DFT results

Q: What does MS0 give for cubic Zr3Te [#221] (fixed Ti3Te cell) (remark: doubtful)?
A: The mean Fermi speed is 4.399 10⁵ m/s.

Task: estimate the DFT-HSE06 result for rhombohedral In (indium metal) [#166] (remark: doubtful).
Answer: mean Fermi speed 13.42 10⁵ m/s

Q: What does DFT (LDA) give for tetragonal Sc2NiZn [#123] (remark: doubtful)?
A: The mean Fermi speed is 4.099 10⁵ m/s.

Task: estimate the DFT-r2SCAN result for tetragonal Ni2CuGa [#123] (+6.75% shear deformation between [110] and [001]) (remark: doubtful).
Answer: mean Fermi speed 3.957 10⁵ m/s

Q: What does DFT-PBEsol give for cubic Hf2CuIr [#225] (remark: doubtful)?
A: The mean Fermi speed is 4.071 10⁵ m/s.

Task: estimate the SCAN result for tetragonal Nb2MoZn [#123] (remark: doubtful).
Answer: mean Fermi speed 4.071 10⁵ m/s

Task: estimate the DFT-PBEsol result for 1T-palladium diselenide [#164] (remark: doubtful).
Answer: mean Fermi speed 5.803 10⁵ m/s

Q: What does OFR2 give for cubic VWNbRu [#216] (remark: doubtful)?
A: The mean Fermi speed is 2.729 10⁵ m/s.

Q: What does LAK give for tetragonal Zr2CuSn [#123] (fixed Ti2CuSn cell) (remark: doubtful)?
A: The mean Fermi speed is 3.810 10⁵ m/s.

Task: estimate the DFT (LDA) result for CaRhP [P-6m2].
Answer: mean Fermi speed 4.688 10⁵ m/s, Voigt–Reuss–Hill shear modulus 39.23 GPa, E_Hill 104.7 GPa, elastic tensor component C11 216.1 GPa, elastic tensor component C12 146.4 GPa and elastic tensor component C13 60.35 GPa

Task: estimate the DFT-HSE06 result for TiZrZn2 [Fm-3m] (remark: doubtful).
Answer: mean Fermi speed 3.241 10⁵ m/s

Q: What does DFT (LDA) give for tetragonal SrCa2Si [#123]?
A: The mean Fermi speed is 3.487 10⁵ m/s.